Simulation summary

molybdenum sulfide (MoS2) (No. 187)
functional: r2SCAN+D3(BJ)
median energy of optical transitions: 4.232 eV

NaZrPO5 (No. 15)
functional: HSE06+BSE
median energy of optical transitions: 9.020 eV

scrutinyite-type SnO2, -1.2% [001] uniaxial strain
functional: r²SCAN
median energy of optical transitions: 9.714 eV
strain energy: 1.434 meV per atom
stress along the uniaxial loading direction (positive for tension): -2.924 GPa

AlSeCl (No. 59)
functional: MS1
median energy of optical transitions: 7.491 eV

Ga4Al2N5P (No. 8), at 2 GPa
functional: r²SCAN
median energy of optical transitions: 7.162 eV

Sr2CdPBi (Cmc21), on the lattice of Ca2CdPBi
functional: GGA-PBEsol
median energy of optical transitions: 3.090 eV

SbTeBr (No. 156), with the lattice vectors of SbSeBr
functional: TM
median energy of optical transitions: 3.188 eV

lithium calcium silver chloride (LiCa2AgCl6) (No. 146), at 1.5 GPa
functional: GGA-PBEsol
median energy of optical transitions: 8.802 eV